crystal & system & method & kinetic energy of the GaF along the normal (at 11.8 fs) [eV] & kinetic energy of the GaF along the normal (at 22.3 fs) [eV] & kinetic energy of the GaF along the normal (at 35.8 fs) [eV] & kinetic energy of the GaF along the normal (at 53.8 fs) [eV] & kinetic energy of the GaF along the normal (at 77.8 fs) [eV] & kinetic energy of the GaF along the normal (at 115.3 fs) [eV] \\
\hline
GaN(10-10), with one F on each top Ga and one H on each top N & recoil ejection of GaF from the surface, kick along the outward normal to the group GaF as a whole, which has 3 Ga-N bonds to the surface and whose Ga lies 1.60 Å below the highest atom, 0.99 nm² cell at 0 K, one trajectory after a recoil of 11.17 eV & r2SCAN molecular dynamics & 9.72 & 7.48 & 4.87 & 2.66 & 1.34 & 0.63 \\